First-principles data

According to HSE06-D3(BJ)//r2SCAN+rVV10 with a ωB97M-V cluster correction, the reaction N-H* + TiF4 → N-TiF3* + HF (first ligand exchange) on β-Si3N4(0001) with 6.0 NH2 and 6.0 NH per nm² (1.50 nm² cell) (remark: not checked against measurements) has a pre-reaction adsorption energy (negative = energetically favorable) of -1.25 eV, a reaction energy after byproduct desorption, relative to the separated reactants of 0.29 eV, a reaction energy ΔE from non-interacting reactants to adsorbed products, desorption not included of 0.19 eV and a desorption energy of the gas-phase product of 0.10 eV.

According to r2SCAN+rVV10, the reaction H2(g) + CH3* → H* + CH4(g) (exchange with a surface group; the molecule's H atom bonds to the surface group's C atom, and the rest of the molecule stays on the surface) at a surface Ga atom on otherwise pristine GaP(110) surface (a neighbouring P is H-terminated, 1.25 nm² supercell) (remark: not checked against measurements; a state may be no true minimum) has a pre-reaction adsorption energy (negative = energetically favorable) of -0.10 eV.

At the ωB97M-V//r2SCAN+rVV10 level, the reaction H2(g) + Cl* → H* + HCl(g) (exchange with a surface group; the molecule's H atom bonds to the surface group's Cl atom, and the rest of the molecule stays on the surface) at a surface Al atom on otherwise clean (10-10)-oriented AlN surface (with an H-terminated N neighbour, 1.23 nm² supercell) (remark: not checked against measurements) shows a ΔE_ads before reaction (negative if bound) of -0.31 eV and a net reaction energy including product desorption, from separated reactants to separated products of 2.42 eV.

At the HSE06-D3(BJ)//r2SCAN+rVV10 level, the etch step CF3I(g) → CF3 (on 1 Si) + I (on 1 Si) (CF3I breaking its C-I bond) on non-passivated silicon(111)-(2×2) bearing adatoms and rest atoms (1.54 nm² surface cell) (remark: not checked against measurements) shows an adsorption energy of the reactant in the initial state, negative when bound of -0.57 eV and an E(product) − E(separated reactants) of -3.40 eV.

According to HSE06-D3(BJ)//r2SCAN+rVV10, the ligand transfer O* + SOF2 → O-SOF* + F*, which hands F to a top Si atom (originally bonded to 4 O) on amorphous SiO2 with 1.4 free OH per nm² (1.45 nm² surface cell) (remark: not checked against measurements; one patch of a glass that a learned potential made; the site is in a strained three-membered ring; the surface is metastable, as it has a lower form) has an adsorption energy of the reactant in the initial state, negative when bound of -0.48 eV and an E(product) − E(separated reactants) of -1.94 eV.

According to rev-vdW-DF2//r2SCAN+rVV10, the reaction O-H* + WF6 → O-WF5* + HF (first ligand exchange) on Si0.5Ge0.5(100), with OH on each dimer's Si and H on its Ge, on alternate sides of the row (1.22 nm² cell) (remark: not checked against measurements; one random arrangement of the alloy) has a ΔE_ads before reaction (negative if bound) of -0.36 eV, a net reaction energy including product desorption, from separated reactants to separated products of -0.60 eV, a product-complex energy relative to the separated reactants (products adsorbed, not yet desorbed) of -1.02 eV and a desorption energy of the gaseous product of 0.42 eV.

According to rev-vdW-DF2//r2SCAN+rVV10, the etch step HF(g) → F (on 3 Ta) + H (on 3 Ta) (HF breaking its H-F bond) on θ-TaN(0001)-Ta termination, clean (0.89 nm² surface cell) (remark: not checked against measurements; its electronic state is in doubt; the surface is metastable, as it has a lower form) has an adsorption energy of the reactant in the initial state, negative when bound of -0.36 eV and an E(product) − E(separated reactants) of -3.26 eV.

According to rev-vdW-DF2//r2SCAN+rVV10, the reaction GeH3SiH3(g) → GeH3* + SiH3* (dissociative adsorption) at two bonded surface atoms (bare Ge and bare Ge) on otherwise H-covered Ge(110) (1.36 nm² cell) (remark: not checked against measurements) has a ΔE_ads before reaction (negative if bound) of -0.38 eV and a reaction energy for the lowest-energy site found, from separated reactants to product of -1.57 eV.

At the RPBE//r2SCAN+rVV10 level, the reaction O-H* + Hf(NEtMe)4 → O-Hf(NEtMe)3* + HNEtMe (first ligand exchange) on chlorinated α-Al2O3(0001), with 5.1 terminal Cl and 5.1 bridging OH per nm² (1.37 nm² cell) (remark: not checked against measurements) shows a ΔE_ads before reaction (negative if bound) of 0.41 eV and an energy change from the separated reactants to the separated products, at the energetically preferred site found of 2.33 eV.

According to ωB97M-V//r2SCAN+rVV10, the etch step SOCl2(g) → Cl (on 2 Hf) + SOCl (on 2 Hf and 1 O), with the surface's Hf-O parted (SOCl2 breaking its S-Cl bond) on clean m-HfO2(001) (1.06 nm² surface cell) (remark: not checked against measurements; the surface is metastable, as it has a lower form) has an adsorption energy of the reactant in the initial state, negative when bound of -1.46 eV and an E(product) − E(separated reactants) of -3.50 eV.

According to HSE06-D3(BJ)//r2SCAN+rVV10 with a ωB97M-V cluster correction, the etch step H2O2(g) → H2O (near the surface, with no covalent bond to it) + O (on the site's neighbour Si and a further C), with the surface's Si-C parted (the first reaction of H2O2 near the C-Si back bond of (*Si)3CH) on SiC (4H polytype, (000-1) surface, each top C singly H-terminated) (0.98 nm² surface cell) (remark: not checked against measurements; on the hexagonally stacked one of this polytype's two terraces) has an energy of adsorption before reaction (negative = favourable) of -0.24 eV and an E(product) − E(separated reactants) of -2.28 eV.

According to RPBE//r2SCAN+rVV10, the ligand transfer F* + Zn(C2H5)2 → C2H5* + ZnF(C2H5), which hands C2H5 to a top Al atom (originally bonded to 6 F) on α-AlF3(01-12) at its sixfold site (1.92 nm² cell) (remark: not checked against measurements) has an adsorption energy of the reactant in the initial state, negative when bound of 0.34 eV and a reaction energy ΔE = E(separated products) − E(separated reactants) of 0.94 eV.

According to r2SCAN+rVV10, the reaction PH3(g) + CH3* → PH2* + CH4(g) (exchange with a surface group; the molecule's H atom bonds to the surface group's C atom, and the rest of the molecule stays on the surface) at a surface In atom at the trench's edge on otherwise clean InAs(001)-β2(2×4) (a neighbouring As bears H, 2.96 nm² cell) (remark: not checked against measurements) has a ΔE_ads before reaction (negative if bound) of -0.72 eV, a net reaction energy including product desorption, from separated reactants to separated products of -0.51 eV, an energy change from the separated reactants to the separated products, at the energetically preferred site found of -0.93 eV, a product-complex energy relative to the separated reactants (products adsorbed, not yet desorbed) of -0.77 eV and a desorption energy of the gaseous product of 0.26 eV.

At the r2SCAN+rVV10 level, the reaction OH* + tBuOH → OtBu* + H2O (surface group's replacement) on hydroxylated wurtzite ZnO(0001), with 5.6 bridging OH per nm² (1.08 nm² cell) (remark: not checked against measurements; the polar slab has an unscreened field) shows a ΔE_ads before reaction (negative if bound) of -1.32 eV and an energy change from the separated reactants to the separated products, at the energetically preferred site found of -0.18 eV.

At the RPBE//r2SCAN+rVV10 level, the etch step SOCl2(g) → Cl (on 2 In) + SOCl (on 1 In and 1 O), with the surface's In-O parted (SOCl2 breaking its S-Cl bond) on bare bixbyite In2O3(111) slab (1.78 nm² surface cell) (remark: not checked against measurements) shows an energy of adsorption before reaction (negative = favourable) of 0.00 eV and an E(product) − E(separated reactants) of -1.42 eV.

At the ωB97M-V//r2SCAN+rVV10 level, the reaction Al(CH3)3(g) → Al(CH3)2* + CH3* (dissociative adsorption; Al(CH3)2 goes to the Sb atom and CH3 to the Al atom) at two bonded surface atoms (bare Al and bare Sb) on clean (110) face of AlSb (1.61 nm² surface cell) (remark: not checked against measurements) shows a ΔE_ads before reaction (negative if bound) of -1.24 eV and an energy of the product relative to the separated reactants of -1.53 eV.